| crystal | space group | case | theory | remark | result |
|---|---|---|---|---|---|
| cubic InP (indium phosphide) | F-43m, No. 216 | interstitial Li at the In core of the perfect 60° dislocation, Burgers vector 1/2⟨110⟩, line along ⟨110⟩, glide plane (111), core structure: glide set, with a 5/7 ring and a single period, one defect per 16.7 Å of line | r2SCAN | this method missed its lab check in Si; includes the potential of a charged line, which depends on the cell | binding energy to the dislocation (positive if they attract, Fermi level 0.22 eV above the valence band) -0.01 eV; binding energy to the dislocation (positive if they attract, Fermi level 0.89 eV above the valence band) -0.01 eV |
| GaAs | F-43m | B on Ga's site at the As core of the Lomer edge dislocation, Burgers vector 1/2⟨110⟩, line along ⟨110⟩, glide plane (001), core structure: 5/7 ring, one defect per 16.0 Å of line | r2SCAN | this method missed its lab check in Si; the clean dislocation would itself be charged; the crystal between the cell's cores is strongly sheared | binding energy to the dislocation (positive if they attract, charge 0) 0.97 eV |
| SiC | P63mc | P on Si's site at the C core of the Frank partial of vacancy type, 4H polytype, Burgers vector 1/4[0001], line along ⟨11-20⟩, fault plane (0001), lowest core structure found, one defect per 12.3 Å of line | HSE06 on r2SCAN geometries | the same calculation in r2SCAN missed its lab check in Si | binding energy to the dislocation (positive if they attract, charge +1) 0.62 eV |
| cubic Si (silicon) | Fd-3m, No. 227 | interstitial Ni at the perfect screw dislocation, Burgers vector 1/2⟨110⟩, line along ⟨110⟩, core structure: glide set, reconstructed with a double period, one defect per 15.4 Å of line | HSE06 on r2SCAN geometries | the same calculation in r2SCAN missed its lab check | binding energy to the dislocation (positive if they attract, Fermi level 0.22 eV above the valence band) 0.62 eV; binding energy to the dislocation (positive if they attract, Fermi level 0.95 eV above the valence band) 0.62 eV |
| cubic GaSb (gallium antimonide) | F-43m, No. 216 | interstitial H at the Ga core of the 90° Shockley partial, Burgers vector 1/6⟨112⟩, line along ⟨110⟩, glide plane (111), core structure: glide set, with the double-period reconstruction, one defect per 17.3 Å of line | r2SCAN | this method missed its lab check in Si; includes the potential of a charged line, which depends on the cell | binding energy to the dislocation (positive if they attract, charge +1) 1.28 eV |
| hexagonal GaN (gallium nitride) | P6_3mc, No. 186 | interstitial Na at the threading edge (a-type) dislocation, Burgers vector 1/3⟨11-20⟩, line along [0001], glide plane (1-100), core structure: 5/7 ring, one defect per 10.4 Å of line | HSE06 on r2SCAN geometries | the same calculation in r2SCAN missed its lab check in Si | binding energy to the dislocation (positive if they attract, Fermi level 1.6 eV above the valence band) 3.27 eV; binding energy to the dislocation (positive if they attract, Fermi level 2.8 eV above the valence band) 4.62 eV |
| GaP | F-43m | As on Ga's site at the P core of the Lomer edge dislocation, Burgers vector 1/2⟨110⟩, line along ⟨110⟩, glide plane (001), core structure: 5/7 ring, one defect per 15.4 Å of line | dielectric-dependent r2SCAN hybrid on r2SCAN geometries | the same calculation in r2SCAN missed its lab check in Si; may be much too strong, as the cell's other dislocations add to the shear; the crystal between the cell's cores is strongly sheared | binding energy to the dislocation (positive if they attract, Fermi level at mid-gap, charge 0 at the core and +1 in the bulk) 1.19 eV |
| hexagonal AlN (aluminum nitride) | P6_3mc, No. 186 | P on N's site at the threading edge (a-type) dislocation, Burgers vector 1/3⟨11-20⟩, line along [0001], glide plane (1-100), core structure: 4 ring, one defect per 10.0 Å of line | r2SCAN | this method missed its lab check in Si; the clean core has a lower form, which was corrected for; the core shifts or is rebuilt, so it depends on the defects' spacing | binding energy to the dislocation (positive if they attract, Fermi level 0.56 eV above the valence band) 5.04 eV; binding energy to the dislocation (positive if they attract, Fermi level 3.09 eV above the valence band) 3.92 eV |
| cubic Ge (germanium) | Fd-3m, No. 227 | Ag on Ge's site at the 90° Shockley partial, Burgers vector 1/6⟨112⟩, line along ⟨110⟩, glide plane (111), core structure: glide set, with the double-period reconstruction, one defect per 16.1 Å of line | HSE06 on r2SCAN geometries | the same calculation in r2SCAN missed its lab check in Si; an electronic state is unsure | binding energy to the dislocation (positive if they attract, charge -1) 1.44 eV |